Within r²SCAN, tetragonal MnAuAl₂ in P4/mmm is found to have a Mn atomic magnetic moment μ(Mn) of 3.42 μ_B and an Al atomic magnetic moment μ(Al) of -0.09 μ_B.
monoclinic CrMnCo₄ in C2/m was studied in r²SCAN, where its Cr atomic magnetic moment μ(Cr) equals -2.98 μ_B and its Mn atomic magnetic moment μ(Mn) equals 3.22 μ_B.